Calculated properties

Within r2SCAN+rVV10, a gain peak (mostly the O-H stretch of hydrogen-bonded OH bonded to Si) in the infrared difference spectrum (after less before, reacting groups only, field normal to the surface, 20 cm-1 line width) of the step O-H* + Hf(MeCp)2Me(OMe) → O-Hf(MeCp)2Me* + MeOH on (101) surface of α-cristobalite SiO2 with 4.9 Q³ silanols/nm² (1.6 nm² cell) (remark: such values missed their lab check in r2SCAN+rVV10; the product may have lower forms) is found to have a harmonic wavenumber of 3594 cm-1.